Task: estimate the optB88-vdW result for trigonal InSeI (indium selenide iodide) (P3m1, No. 156) (remark: doubtful).
Answer: mean electron mass 0.39 electron masses

Task: estimate the PBEsol result for monoclinic RuLu2LiO6 (C2/m, No. 12).
Answer: mean distance from the Lu site to its 5 nearest neighbours 2.212 Å